crystal  symmetry  method  remark  ΔE_mix vs. Cmmm La3YSb4 and Cmmm La3YBi4 [meV per atom]
La3YBi3Sb  Amm2, no. 38  BLYP  doubtful: it includes the strain energy of another functional's geometry  2.658
La3YBi2Sb2  Cmmm, no. 65  HSE06  doubtful: it includes the strain energy of another functional's geometry  5.489